First-principles data

| Crystal | Space group | System | Functional | Result |
|---|---|---|---|---|
| bixbyite In2O3 | - | Mo-on-In substitution paired with an Al-on-In substitution, charge +1, spin 1, on the In site with 6 O at a mean 2.18 Å and the In site with 6 O at a mean 2.19 Å, about C1 symmetry, nucleus: In with 6 O at 2.16 to 2.28 Å, 3.38 Å from the atom with the most spin | HSE06 | e²Qq/h of ¹¹⁵In 181 MHz; η_Q 0.26; spin-up minus spin-down electron count in the atom's Voronoi cell 0.010 electrons; integrated s spin density inside the atomic PAW sphere 0.008 electrons; p-orbital spin population in the atom's PAW sphere 0.003 electrons; d-orbital spin population in the atom's PAW sphere 0.001 electrons |
| monoclinic indium gallium zinc oxide InGaZnO4 | P2/m | vanadium-on-Ga substitution, Ga and Zn ordered in rows, charge 0, spin 1, about Cs symmetry, nucleus: In with 6 O at 2.16 to 2.23 Å, 3.64 Å from the atom with the most spin | HSE06 | e²Qq/h of ¹¹⁵In 190 MHz; η_Q 0.46; spin-up minus spin-down electron count in the atom's Voronoi cell 0.002 electrons; integrated s spin density inside the atomic PAW sphere 0.001 electrons; p-orbital spin population in the atom's PAW sphere 0.001 electrons |
| monoclinic HfO2 | P21/c | F on O's site next to In on Hf's site, charge +1, spin 1/2, on the O site with 3 Hf at a mean 2.08 Å, about C1 symmetry, nucleus: In with 6 O at 2.09 to 2.31 Å and 1 F at 2.38 Å, part of the defect, 2.2 Å from the atom with the most spin | DD-PBE0 on HSE06 geometries | e²Qq/h of ¹¹⁵In 115 MHz; spin-up minus spin-down electron count in the atom's Voronoi cell -0.004 electrons |